Benchmark for InMo3Te3 (P63/m)

Band gap: calculated: r2SCAN 0.00 eV; HSE06 0.00 eV; LDA 0.00 eV; PW91 0.00 eV; HSE03 0.00 eV; PBE 0.00 eV; r2SCAN+rVV10 0.00 eV; HSE06 with spin-orbit coupling 0.00 eV; HSEsol 0.00 eV; AM05 0.00 eV; PBEsol 0.00 eV | lab: 0 eV (a metal, no gap)
Lattice constant c: calculated: PBEsol 4.563 Å; LDA 4.534 Å; r2SCAN 4.591 Å; PBE 4.604 Å | lab: 4.58 Å
Lattice constant a: calculated: r2SCAN 9.618 Å; PBEsol 9.32 Å; LDA 9.215 Å; PBE 9.637 Å | lab: 9.342 Å; 9.38 Å; 9.381 Å; 9.326 Å (Tl2Mo6Se6 type, powder, X-ray diffraction)